{"formula": "As migration along the fcc Rh Σ11 (113)[1-10] symmetric tilt GB", "xc": "RPBE", "remark": "the same calculation in r2SCAN missed its lab check", "segregation energy from its most stable site in bulk Rh (negative if bound) [eV]": -0.45}